DFT results

With r2SCAN+rVV10, we obtain for rutile TiO2 with 1 Sc for Ti and 1 Cl for O in 16 formula units (lowest arrangement found, stress-free, space group Cm) (remark: not checked against measurements; the rutile cell can't hold a distortion that may lower it) an effective number of nearest neighbors around Sc of 5.9, a maximum Sc displacement from the ideal position of 0.11 Å, a maximum O displacement from the ideal position of 0.18 Å and a maximum Cl displacement from the ideal position of 0.08 Å.
With r2SCAN+rVV10, we obtain for the antipolar Pbca phase of HfO2 with Sc substituted on 12.5% of the cation sites and 3.12% of the O sites vacant for charge compensation (clamped to the polar phase's (001) plane at 0% biaxial strain, in its own lowest orientation, one quasi-random Hf28Sc4O62 cell) an effective coordination number around Sc of 6.3, a d_mean(Sc), bond length of 2.141 Å, an effective coordination number around Hf of 6.6, a d_mean(Hf), bond length of 2.123 Å, an effective coordination number around O of 3.4 and a d_mean(O), bond length of 2.125 Å.
Calculations on antipolar orthorhombic (Pbca) ZrO2 with Sc on 3.12% of the cation sites and Cl on 1.56% of the anion sites (stress-free, one quasi-random Zr31ScO63Cl cell) with r2SCAN+rVV10 yield an effective coordination number around Sc of 6.3, a d_mean(Sc), bond length of 2.146 Å, an effective coordination number around Zr of 6.8, a d_mean(Zr), bond length of 2.151 Å, an effective coordination number around O of 3.4 and a d_mean(O), bond length of 2.148 Å.
Calculations on HfO2:(Sc,V) in the polar Pca2₁ phase, on 6.25% and 6.25% of cation sites respectively (stress-free, one quasi-random Hf28Sc2V2O64 cell) with r2SCAN+rVV10 yield an effective coordination number around Sc of 6.3, a d_mean(Sc), bond length of 2.139 Å, an effective coordination number around Hf of 6.6, a d_mean(Hf), bond length of 2.121 Å, an effective coordination number around V of 4.9 and a d_mean(V), bond length of 1.857 Å.